Simulation summary

We ran HISS on a Si dangling bond (backed by three Si, a centre of the Pb family) with N in place of the Si near the interface of Si4O5N2/Si(001) interface (0.9 Å into the Si from interface 1) (remark: one site in one model; not checked against measurements) and found that its passivation reaction energy (negative if exothermic) exchanging atoms with N2 molecules and Si (Fermi level at mid-gap of Si) is -1.16 eV.

We ran DFT (r2SCAN) on a Si dangling bond (backed by three Si, a model of the Pb1 centre) with N in place of the Si near the interface of SiO2/Si(001) interface (0.7 Å into the Si from interface 2) (remark: one site in one model; not checked against measurements) and found that its passivation reaction energy (negative if exothermic) exchanging atoms with N2 molecules and Si (Fermi level at mid-gap of Si) is -1.22 eV.

We ran DFT (r2SCAN) on a Si dangling bond (backed by three C) with N in place of the Si near the interface of Al2O3 on 4H-SiC(0001) (0.9 Å into the 4H-SiC from interface 1, the Si face, (0001), of 4H-SiC against Al2O3) (remark: one site in one model; not checked against measurements) and found that its passivation reaction energy (negative if exothermic) exchanging atoms with N2 molecules and Si (Fermi level at mid-gap of 4H-SiC) is 3.03 eV.

When a Si dangling bond (backed by two Ge and one Si) with N in place of the Si near the interface of HfO2/SiO2 on Si0.75Ge0.25(001) strained to Si (0.6 Å into the Si0.75Ge0.25 from interface 4, the lower (001) face of Si0.75Ge0.25 against SiO2) is calculated with DFT (r2SCAN) (remark: one site in one model; not checked against measurements), the passivation reaction energy (negative if exothermic) exchanging atoms with N2 molecules and Si (Fermi level at mid-gap of Si0.75Ge0.25) is -0.48 eV.

We ran HISS on the Si3≡Si• center with its central Si replaced by N near the interface between Al2O3 and Si(001) (0.6 Å into the Si from interface 2, the lower (001) face of Si against Al2O3) (remark: one site in one model; not checked against measurements) and found that its passivation reaction energy (negative if exothermic) exchanging atoms with N2 molecules and Si (Fermi level at mid-gap of Si) is -0.87 eV.